- N (space group C2221), at 2 GPa: r2SCAN+D4 lowest photon energy hν with α ≥ 10 μm⁻¹ 8.283 eV, optical reflectivity at a wavelength of 589 nm 3.695 %, refractive index at 589 nm 1.476, extinction coefficient at 589 nm 0.000, refractive index at 193 nm 1.635, extinction coefficient at 193 nm 0.000; vs expt.: N2 (solid) at ambient pressure: refractive index = 1.22 (at 488 nm, 60 K)
- zircon-type VScO4 (space group I4_1/amd), uniaxial strain ε = -1.2% along [001]: r2SCANh lowest photon energy hν with α ≥ 10 μm⁻¹ 4.818 eV, optical reflectivity at a wavelength of 589 nm 14.54 %, refractive index at 589 nm 2.232, extinction coefficient at 589 nm 0.000, refractive index at 193 nm 2.561, extinction coefficient at 193 nm 0.964